Computed values

Rb₃Y₂(AsO₄)₃ [Ia-3d, #230] by r2SCAN → formation enthalpy -2.27 eV atom⁻¹
BaInAlSi [P1, #1] by r2SCAN → formation enthalpy -0.40 eV atom⁻¹
Be₄As₂Te [P4₂/nmc, #137] by r2SCAN → formation enthalpy -0.23 eV atom⁻¹
ScF₃ [P6₃22, #182] by r2SCAN → formation enthalpy -4.25 eV atom⁻¹; vs measured: ScF3 (Pm-3m): formation enthalpy = -389.4 kcal/mol, or -4.222 eV/atom (298 K)
VMo2Cr [P4/nmm] by r2SCAN → formation enthalpy -0.01 eV atom⁻¹
LaPtNbO₆ [P2₁/m, #11] by r2SCAN → formation enthalpy -2.44 eV atom⁻¹
Co₂O₃ [I-4m2, #119] by r²SCAN+U+rVV10 → formation enthalpy -0.89 eV atom⁻¹
norbergite (Mg₃SiO₄F₂) by r2SCAN → formation enthalpy -3.32 eV atom⁻¹
Sn4C [P21/m] by r2SCAN → formation enthalpy 0.06 eV atom⁻¹
Ta₄Ge [C2, #5] by r2SCAN → formation enthalpy -0.18 eV atom⁻¹
Fe₅PdGa₆ [Immm, #71] by r2SCAN → formation enthalpy -0.13 eV atom⁻¹
SnO [Pbca, #61] by r²SCAN+rVV10 → formation enthalpy -1.41 eV atom⁻¹; vs measured: SnO (P4/nmm): formation enthalpy = -68.4 kcal/mol (single crystal, 298 K)
SrMg₂O₃ [Cmcm, #63] by r2SCAN → formation enthalpy -2.90 eV atom⁻¹
double perovskite Ca2FeOsO6 [P21/c] by r²SCAN+U → formation enthalpy -2.31 eV atom⁻¹
Ru₂P₂S [P2₁, #4] by r²SCAN+rVV10 → formation enthalpy -0.69 eV atom⁻¹
Ba₅Bi₂O₂ [P4/mmm, #123] by r²SCAN+rVV10 → formation enthalpy -1.93 eV atom⁻¹
ordered In₀.₂₅Ga₀.₇₅N [Pmn2₁, #31] by r2SCAN → formation enthalpy -0.50 eV atom⁻¹
Zn₃CoTe₅ [P3, #143] by r²SCAN+rVV10 → formation enthalpy -0.38 eV atom⁻¹
GaGe₃N₅ [Pm, #6] by r2SCAN → formation enthalpy -0.23 eV atom⁻¹
BeNiHfS₄ [Pnma, #62], NM calculation by r²SCAN+rVV10 → formation enthalpy -1.09 eV atom⁻¹
NiHfSe4 [P2], no spin by r²SCAN+rVV10 → formation enthalpy -0.89 eV atom⁻¹
Hg₃(BH₄)₂Te₂ [I2₁3, #199] by r²SCAN+rVV10 → formation enthalpy 0.02 eV atom⁻¹
Fe₃Ga₅O₁₂ [P-6m2, #187] by r2SCAN → formation enthalpy -1.83 eV atom⁻¹
GeMo₂O₈ [C2/m, #12], NM calculation by r²SCAN+U → formation enthalpy -1.84 eV atom⁻¹